DFT results

Task: estimate the DFT-PBE result for KLaO6Ti2 [Pmm2] (remark: doubtful: it includes the strain energy of another functional's geometry).
Answer: formation energy from the elements -3.02 eV/atom

Q: What does DFT (LDA) give for NZr [F-43m]?
A: The formation energy from the elements is -1.74 eV/atom.
In the lab, NZr (cubic, Fm-3m) shows a formation enthalpy of -368.2 kJ/mol (298 K).

Q: What does PBE+U give for CrCsF10Sc2 [Pmma]?
A: The formation energy from the elements is -3.78 eV/atom.

Task: estimate the DFT (r2SCAN) result for MnRu3 [P4/mmm] (remark: doubtful).
Answer: formation energy from the elements 0.25 eV/atom

Q: What does DFT (r2SCAN) give for CoNb3Ni4Si4 [Pm]?
A: The formation energy from the elements is -0.61 eV/atom.

Task: estimate the MACE-MPA-0 (machine-learned potential) result for CsInOS [Pmm2].
Answer: formation energy from the elements -1.08 eV/atom

Task: estimate the DFT-PBE result for TaAsO [P21/c].
Answer: formation energy from the elements -1.24 eV/atom

Q: What does DFT (r2SCAN) give for Au3CuNi2Sn2 [Amm2]?
A: The formation energy from the elements is 0.04 eV/atom.

Task: estimate the PET-OMat-S (machine-learned potential) result for Pd3AgSn [R3m].
Answer: formation energy from the elements 0.00 eV/atom

Task: estimate the SCAN result for Pd2Pt3 [R-3m] (remark: doubtful: it includes the strain energy of another functional's geometry).
Answer: formation energy from the elements -0.02 eV/atom

Q: What does DFT (LDA) give for β-quartz O2Si?
A: The formation energy from the elements is -3.14 eV/atom.
Measurements on O2Si (alpha, P3121) find a formation enthalpy of -910.94 kJ/mol (298 K).

Q: What does PET-MAD-S 1.6 (machine-learned potential) give for InS [I4/mcm]?
A: The formation energy from the elements is -0.60 eV/atom.
As measured, InS (Pnnm) has a formation enthalpy of -33 kcal/mol (298 K).

Q: What does PET-MAD-S 1.6 (machine-learned potential) give for Mo2N3W [P63/mmc]?
A: The formation energy from the elements is -0.45 eV/atom.

Q: What does MACE-MPA-0 (machine-learned potential) give for Ca2CdO5Zn2 [R3m]?
A: The formation energy from the elements is -1.97 eV/atom.

Task: estimate the PET-MAD-S 1.6 (machine-learned potential) result for Al2PSb [P-6m2] (remark: doubtful: it includes the strain energy of another functional's geometry).
Answer: formation energy from the elements 0.29 eV/atom

Task: estimate the PBE+D3(BJ) result for AsPTe3 [C2/m].
Answer: formation energy from the elements 0.05 eV/atom